{"compound": "tetragonal Ni2ThGe2(103) surface", "space_group": "I4/mmm", "method": "RPBE", "RPBE adsorption energy of H [eV]": -0.02, "ΔE_CH3* (RPBE) [eV]": 1.04, "RPBE adsorption energy of H relative to that of CH3 [eV]": -1.06}
{"compound": "KPd4Se2", "space_group": "Cmmm", "system": "(010) surface", "method": "RPBE", "remark": "relaxed again to a volume 8% larger than its try's", "RPBE adsorption energy of H [eV]": 0.18}
{"compound": "tetragonal Bi2GaIn", "space_group": "I-42d", "method": "RPBE", "remark": "relaxed again to a volume 11% larger than its try's", "RPBE adsorption energy of H [eV]": 0.68, "ΔE_OH* (RPBE) [eV]": 0.37, "RPBE adsorption energy of H relative to that of OH [eV]": 0.31}
{"compound": "CoNi8", "space_group": "P-3m1", "system": "(0001) surface, slab: large", "method": "RPBE", "RPBE adsorption energy of H [eV]": -0.39, "RPBE adsorption energy of O [eV]": 0.32, "hydrogen adsorption energy minus oxygen adsorption energy calculated with the RPBE functional [eV]": -0.70}